- bare C54-TiSi2(001), surface Ti atom (bonded to 8 Si, and to Cl and Si of the adsorbate; level with the adsorbate-free surface's top heavy atom; one of 2 alike) beside intact adsorbed SiCl2, coverage 0.64 per nm²: r2SCAN+rVV10 (remark: the thin slab distorts; the surface is metastable, as it has a lower form; at best metastable, as a reacted form is lower) d_min(Ti–Si) 2.55 angstrom, longest Ti–Si bond length 3.03 angstrom, d(Ti–Cl_ads) 2.80 angstrom, d(Ti–Si_ads) 2.84 angstrom